DFT results

cubic ZrAuGa (F4̄3m) / DFT-PBEsol / mean electron mass 0.37 m_e
rhombohedral Sc₆YBiO₁₂ (R3̄) / HSEsol (remark: doubtful) / mean electron mass 1.96 m_e
monoclinic PbZn₂HgSe₂Te₂ (Cm) / DFT-HSE06 / mean electron mass 0.42 m_e
tetragonal AgAuGa₂Se₄ (I4̄) / DFT-HSE06 / mean electron mass 0.08 m_e
tetragonal Rb₃AuI₂ (I4/mmm) / DFT (LDA) / mean electron mass 0.54 m_e
orthorhombic LiInF₄ (Cmmm) / DFT (LDA) / mean electron mass 0.56 m_e
triclinic Mg₂Zn₄Se₃S₂Te (P1) / DFT-HSE06 / mean electron mass 0.17 m_e
triclinic MgAl₂SeS₂Te (P1) / DFT (LDA) / mean electron mass 0.29 m_e
monoclinic Sr₂Zn₃CdO₆ (C2) / HISS+SOC / mean electron mass 0.33 m_e
monoclinic In₂GaAlSb₄ (Cm) / MVS (remark: doubtful) / mean electron mass 0.19 m_e
Rb2HfBrI5 (I4mm) / TASK (remark: doubtful) / mean electron mass 1.35 m_e
triclinic Ag₂NbAsO₆ (P1̄) / TASK (remark: doubtful) / mean electron mass 1.07 m_e
rhombohedral InAl₅N₄P₂ (R3) / DFT-HSE06 / mean electron mass 0.27 m_e
monoclinic AlGa₃S₂Se₄ (Cm) / r²SCAN+D4 (remark: doubtful) / mean electron mass 0.27 m_e
CaSiSeO6 (P312) / DFT-r2SCAN / mean electron mass 0.67 m_e
cubic K₂TaBiO₆ (Fm3̄m) / DFT (LDA) / mean electron mass 0.25 m_e
Rb3NbO4 (I4/mmm) / DFT-r2SCAN (remark: doubtful) / mean electron mass 0.38 m_e
trigonal PbHgS₂ (P3m1) / rev-vdW-DF2 / mean electron mass 0.17 m_e
Ba2ZnO2Cl2 (C2/m) / DFT (LDA) / mean electron mass 0.42 m_e
orthorhombic SrCaZnAs₂ (Cmc2₁) / rev-vdW-DF2 / mean electron mass 0.10 m_e
CsH2PO3S (Cm) / TPSS / mean electron mass 0.45 m_e
trigonal SnPt₃S₈ (P3̄m1) / MVS (remark: doubtful) / mean electron mass 0.60 m_e
hexagonal KCaP (P6̄2m) / TASK / mean electron mass 0.35 m_e
orthorhombic Zn₂AlNO₂ (Cmc2₁) / DFT-r2SCAN / mean electron mass 0.27 m_e